Computed values

Q: What does mBEEF give for a Bi dopant on a Cr site in orthorhombic CrFr2Se2 in Ibam, no. 72 (1 of 6 replaced) (remark: doubtful: the average over energy may be far from the value at the Fermi level itself, and can even change the other way)?
A: The spin polarisation near the Fermi level is 97.49 %.

Q: What does r2SCAN give for a neutral Cs-site vacancy in trigonal Br6CoCs2Sc in P-3m1, no. 164 (30-atom host supercell)?
A: The mean outward NN displacement Δr around the defect is 0.032 Å and the max. displacement of host atoms is 0.053 Å.

Task: estimate the r2SCAN result for the (11-20) surface plane of rhombohedral F6MnSr in R-3m, no. 166 (7.1 Å slab).
Answer: surface formation energy 0.2 J/m2

Task: estimate the r2SCAN result for a neutral As vacancy (site 2 of 2) in Ga3PAsSb in P3m1 (36-atom cell, from the pure elements) (remark: doubtful).
Answer: formation enthalpy 2.8 eV

Task: estimate the rVV10 result for a B dopant on a C site (site 2 of 8) in monoclinic C8Si7W in Pm, no. 6 (1 of 16 replaced) (remark: doubtful: it includes the strain energy of another functional's geometry).
Answer: substitutional energy 1.0 eV

Task: estimate the HSE06 result for the (100) surface plane of tetragonal Ag8Al in I4/mmm, no. 139 (4.3 Å slab) (remark: doubtful: it includes the strain energy of another functional's geometry).
Answer: surface formation energy 0.9 J/m2

Task: estimate the HSE06 result for the (10-10) surface plane of rhombohedral Ga2RuSc4Zn in R-3m, no. 166 (6.7 Å slab).
Answer: near-Fermi-level density of states (DOS, window half-width ≈ 0.2 eV) 0.441 states/eV per atom

Q: What does r2SCAN give for monoclinic S8Sn3Ti in P2/m, no. 10?
A: The calculated E_g^dir is 0.994 eV.